Computed values

Formula; Space group; Case; Method; Remark; Result
2×1-reconstructed Si(100) with both atoms of each dimer terminated by one H apiece; -; reaction SiHCl3 → SiHCl2* + Cl* (opening one of the surface's Si-Si bonds), surface cell area 1.18 nm²; ωB97M-V//r²SCAN+rVV10; "r2SCAN+rVV10 missed its lab check on barriers; a lower path may exist"; "transition-state energy relative to the adsorbed state 2.56 eV; apparent barrier (transition state vs. separated reactants) 2.17 eV"
amorphous In-Zn oxide (In:Zn = 5:1); -; "O atom (bonded to 3 In and 1 Zn; 3.21 Å from the defect) at an O vacancy holding one H (charge +1; as H on metal; the missing O was bonded to 4 In and 1 Zn; nearest metals Zn at 1.9 Å, In at 2.4 Å, In at 2.6 Å, In at 2.8 Å and In at 2.8 Å)"; DFT-r2SCAN; "not checked against measurements; a learned potential made the glass; without the cell's charged background, about 0.2 eV higher per unit of positive charge; with the core hole its sign may differ"; "O 1s binding energy shift in the initial-state approximation, relative to the O mean in the pristine film 0.44 eV; initial-state O 1s core-level binding energy shift relative to the same atom in the defect-free structure 0.08 eV"
non-crystalline InGaZnO₄; -; O atom (bonded to 2 In and 2 Ga at 2.04 to 2.20 Å), sample 6, generated by quenching, no defect introduced; HSE06 on r²SCAN geometries; "such values missed their lab check; a learned potential made the glass"; nuclear quadrupole coupling constant C_Q of ¹⁷O 2.77 MHz
substitutional Sn on the Rh site 0.5 Å below the Si-terminated (011) surface of MnP-type RhSi; -; b < a < c setting, Sn relaxes off-site; rev-vdW-DF2; "this method missed its lab check on pure metals; reference state: a whole plane shifted sideways, so it may depend on the slab's size"; seg. energy (ref. like site at depth 3.3 Å, negative favors this site) -1.72 eV
nitrogen incorporated in place of oxygen in an amorphous oxide of In, Ga and Zn in the atomic ratio 2:3:1; -; at an O site originally bonded to Ga at 1.86 Å, In at 2.05 Å, Ga at 2.23 Å; HSE06 (relaxed in HSE06); "a learned potential made the glass; not checked against measurements, and a related check on crystals missed; the RPA puts such levels lower in energy; one site in one model; may include the glass's own relaxation"; (+/-) CTL below the CBM 0.90 eV
Mg3Hg; R32; r2SCAN structure; DFT-r2SCAN; -; "Sharvin conductance per unit area through the (0001) plane 0.414 ×10¹⁵ S/m²; Sharvin conductance per unit area through the (10-10) plane 0.438 ×10¹⁵ S/m²; Sharvin conductance per unit area through the (11-20) plane 0.434 ×10¹⁵ S/m²; Sharvin conductance per unit area through the (10-11) plane 0.435 ×10¹⁵ S/m²"
reaction Ru(dmbd)(CO)3(g) + 3 CH3OH(g) → Ru(s) + dmbd(g) + 3/2 CO2(g) + 3 HCHO(g) + 3/2 CH4(g); -; dmbd: 2,3-dimethylbutadiene; optB88-vdW//rev-vdW-DF2; this method missed its lab check, putting depositions too far uphill; "electronic contribution to the reaction energy 1.03 eV; Gibbs free energy of reaction at 200 °C and 1 bar partial pressure of each gas -1.15 eV; Gibbs free energy of reaction at 300 °C and 1 bar partial pressure of each gas -1.53 eV; Gibbs free energy of reaction at 400 °C and 1 bar partial pressure of each gas -1.91 eV"
rhombohedral LaAlO3; R-3c; interstitial C, in the lowest form on its migration path; DFT-PBEsol; "rough, as the host's stress is far from linear; a rival form or path lies close; depends on the cell's size; not checked against measurements"; "lowest eigenvalue of the elastic dipole tensor in charge state +4, with the Fermi level at the VBM (positive for lattice expansion) 12.6 eV; middle eigenvalue of the elastic dipole tensor, charge state +4, E_F at the valence band maximum (positive for lattice expansion) 22.1 eV; maximum principal elastic dipole, charge +4, E_F − E_VBM = 0 (positive for expansion) 41.9 eV"
(2×2) phase of fcc-site O on Ir(111) at 1/4 ML coverage; -; "surface Ir atom (bonded to 9 Ir, and to I and Hf of the adsorbate; 1.2 Å below the adsorbate-free surface's top heavy atom) beside intact adsorbed HfI4, adsorption density 0.98 nm⁻²"; r²SCAN ΔSCF on r²SCAN+rVV10 geometries; "its lab check passed, but had no case like this; partly dissociated, with a bond stretched by over 18%; at best metastable, as a reacted form is lower; a bond of the surface opens"; "binding energy E_b of the iridium 4f7/2 level with respect to the Fermi energy after calibration to one experimental line 60.51 eV; ΔE_B(Ir 4f7/2) relative to the substrate line -0.30 eV; initial-state Ir 4f7/2 chemical shift referenced to the substrate signal -0.34 eV; core-hole screening contribution to the Ir 4f7/2 BE shift relative to the substrate signal 0.04 eV"
Zr-alloyed SrTiO₃ perovskite with 1 Zr on the Ti sublattice per 4 formula units; -; biaxially strained (110) film, ε = +2%, space group P1; r²SCAN+rVV10; "not checked against measurements; for one orientation of the dopants"; maximum displacement d_max of O from its ideal site 0.38 Å
antipolar orthorhombic (Pbca) ZrO2 with Al on 6.25% of the cation sites and compensating vacancies on 1.56% of the O sites; -; clamped to the polar phase's (111) plane at +3% biaxial strain, in its own lowest orientation, one quasi-random Zr30Al2O63 cell; DFT-r2SCAN; not checked against measurements; "shortest pseudocubic lattice parameter 5.119 Å; intermediate pseudo-cubic cell parameter 5.134 Å; long-axis lattice parameter of the pseudocubic cell 5.329 Å"
bare Ge(100) in the p(2×2) buckled-dimer reconstruction; -; "C atom (in C3H9Si; bonded to 3 H and Si; one of 3 alike) of the adsorbed product of the step SiMe3(NMe2) → SiMe3* + NMe2*, adsorption density 0.78 nm⁻²"; r²SCAN ΔSCF on r²SCAN+rVV10 geometries; "not checked against measurements; the product may have lower forms"; "E_B(C 1s) − E_B(C 1s of C bonded to 3 H and one Si in SiMe3(NMe2) gas) -0.93 eV; C 1s BE shift (initial-state only, vs. C bound to 3 H and Si in TMSDMA gas) 0.91 eV; final-state term of ΔE_B(C 1s) relative to C bonded to 3 H and Si in gaseous (CH3)3SiN(CH3)2 -1.84 eV"